Calculated properties

Formula, Space group, System, Functional, Remark, Result
SnSi₂N₄, P2₁/m, "B(Si) (site 2 of 2), 1 out of 8", DFT (r2SCAN), -, net spin moment of the cell 1 μB; largest spin moment on one atom 0.264 μB
CaMgF₄, I4₁md, "Au(Ca), 1 out of 4", DFT-PBE, -, net spin moment of the cell 1 μB; largest spin moment on one atom 0.638 μB
In₄TeSeS₂, -, "neutral V(In) (next to 1 In, 1 S and 2 Te) in a sheet, 32-atom host supercell", DFT-PBE, "doubtful: the moment doesn't fit the electron count, so bands are partly filled on this k-mesh", net spin moment of the cell 0.500 μB; largest spin moment on one atom 0.115 μB
YSc₂Al₃N₆, Cm, "neutral V(Al) (6-fold site), 24-atom host supercell", revPBE, -, net spin moment of the cell 0.999 μB; largest spin moment on one atom 0.287 μB
Ba₂ZrTiO₆, Fm-3m, "vanadium at the Zr position, 1 out of 4", DFT-PBE, -, net spin moment of the cell 1 μB; largest spin moment on one atom 0.807 μB
ZrGeO4, P4/nbm, "Bi substituting for Ge, 1 in 4", DFT-PBE, -, net spin moment of the cell 0.968 μB; largest spin moment on one atom 0.183 μB
BaSrTi2O6, P4mm, "neutral Ti vacancy (6-fold site), 40-atom cell", PBE+U, "doubtful: the moment doesn't fit the electron count, so bands are partly filled on this k-mesh", net spin moment of the cell 2.623 μB; largest spin moment on one atom 0.404 μB
CdMnS₂, R3m, "In(Mn), 14.3% In substitution", RPBE+U, -, net spin moment of the cell 29.07 μB; largest spin moment on one atom 4.512 μB
ZnH2O2, -, "neutral H vacancy in a sheet, 35-atom cell", DFT-PBE, -, net spin moment of the cell 1 μB; largest spin moment on one atom 0.550 μB
CdZn₇S₈, P3m1, "Ag(Cd), 1 out of 4", r2SCAN+D3(BJ)-ATM, "doubtful: the moment doesn't fit the electron count, so bands are partly filled on this k-mesh", net spin moment of the cell 0.778 μB; largest spin moment on one atom 0.132 μB
TiSiC₂, P3m1, "neutral V(Ti) (site 1 of 3), 36-atom host supercell", DFT-PBEsol, "doubtful: the moment doesn't fit the electron count, so bands are partly filled on this k-mesh", net spin moment of the cell 0.547 μB; largest spin moment on one atom 0.044 μB
Zn₄SO₃, P-43m, "neutral V(Zn), 32-atom host supercell", DFT-PBEsol, "doubtful: the moment doesn't fit the electron count, so bands are partly filled on this k-mesh", net spin moment of the cell 1.561 μB; largest spin moment on one atom 0.190 μB
Cd₃ZnSeTe₃, R3m, "Cu(Cd) (site 3 of 3), 1 out of 12", DFT-PBEsol, "doubtful: the moment doesn't fit the electron count, so bands are partly filled on this k-mesh", net spin moment of the cell 0.551 μB; largest spin moment on one atom 0.109 μB
Ga₆P₃As₂Sb, P3m1, "neutral V(Ga) (next to 1 As and 3 P), 36-atom host supercell", DFT (r2SCAN), "doubtful: the moment doesn't fit the electron count, so bands are partly filled on this k-mesh", net spin moment of the cell 0.556 μB; largest spin moment on one atom 0.084 μB
tetragonal Cu₂CdGeSe₄, -, "neutral V(Ge), 32-atom host supercell", r2SCAN+D3(BJ), doubtful, net spin moment of the cell 0.045 μB
InF₃, R-3c, "neutral V(F), 32-atom host supercell", DFT (LDA), doubtful, net spin moment of the cell 0.396 μB; largest spin moment on one atom 0.134 μB
kesterite Cu₂ZnGeTe₄, -, "neutral Ge(Zn), 40-atom supercell at +0.8% (001) epitaxial strain", DFT-PBEsol, "doubtful: the moment doesn't fit the electron count, so bands are partly filled on this k-mesh", net spin moment of the cell 0.790 μB; largest spin moment on one atom 0.074 μB
CdMgO₂, P3m1, "neutral V(Cd), 36-atom host supercell", DFT (LDA), -, net spin moment of the cell 2 μB; largest spin moment on one atom 0.366 μB
ZrTi₃O₈, C222, "neutral Hᵢ, 36-atom host supercell", DFT-PBE, doubtful, net spin moment of the cell 0.333 μB; largest spin moment on one atom 0.046 μB
Ge3Si3N8, R3, "neutral N vacancy (next to 2 Ge and 1 Si), 28-atom cell", r2SCANh, doubtful, net spin moment of the cell 0.249 μB; largest spin moment on one atom 0.045 μB
MgZnO₂, P3m1, "neutral V(Zn), 36-atom host supercell", DFT (r2SCAN), -, net spin moment of the cell 2 μB; largest spin moment on one atom 0.265 μB
Ba2CaWO6, I4/m, "neutral F interstitial, 30-atom cell", DFT-PBE, -, net spin moment of the cell 1 μB; largest spin moment on one atom 0.489 μB
Mg2SnSiN4, I-4, "Cu substituting for Mg (site 1 of 2), 1 in 8", DFT-PBEsol, -, net spin moment of the cell 0.999 μB; largest spin moment on one atom 0.454 μB
MgCd2SeTe2, P3m1, "Bi substituting for Te (next to 4 Cd), 1 in 8", DFT (r2SCAN), "doubtful: the moment doesn't fit the electron count, so bands are partly filled on this k-mesh", net spin moment of the cell 0.777 μB; largest spin moment on one atom 0.226 μB